Formula & Space group & Method & Theoretical minimum vertical band gap [eV] \\
\hline
SeSnTeZn & R3m & HSE06 & 0.592 \\